Crystal & System & Functional & Remark & Core-level N 1s binding-energy shift (relative to N bonded to 2 C and Al in gaseous Al(NMe2)3) [eV] & Initial-state part of the N 1s shift (relative to N bonded to 2 C and Al in gaseous Al(NMe2)3) [eV] & Final-state (screening) part of the N 1s shift (relative to N bonded to 2 C and Al in gaseous Al(NMe2)3) [eV] \\
\hline
SiO₂ (amorphous, 4.1 surface OH per nm²) & N atom (bonded to 2 C and Al, and to Si of the surface) of intact adsorbed Al(NMe2)3, adsorbate coverage of 0.69 per nm² & r2SCAN ΔSCF on r2SCAN+rVV10 geometries & not checked against measurements; one small patch, and a learned potential made the glass; the surface is metastable, as it has a lower form; at best metastable, as a reacted form is lower & 0.86 & 1.58 & -0.72 \\